First-principles data

Crystal; Space group; Method; Remark; Result
BaF2(110) (Fm-3m)/SnF3(110) (Fm-3m) interface; -; r2SCAN+rVV10; -; "ideal work of separation (W_sep) 0.291 J m⁻²; shortest interatomic distance across the interface 2.72 Å; interface dipole Δ -0.538 eV"
P63/mmc Ti(10-10) on Pnma BaCl2(101); -; r2SCAN+rVV10 with HSE06 band edges; this method failed a lab check: a barrier's change between two metals on one substrate; "Schottky barrier to the conduction band 1.05 eV; Schottky barrier to the valence band 5.20 eV"
Ti3V5C3; P4/mmm; DFT-r2SCAN; -; enthalpy of formation -0.55 eV per atom
Immm Sr2PdO3(101) on P3121 BaZnO2(10-10); -; r2SCAN+rVV10; -; "ideal work of separation (W_sep) 1.61 J m⁻²; shortest interatomic distance across the interface 1.89 Å; interface dipole Δ -2.26 eV"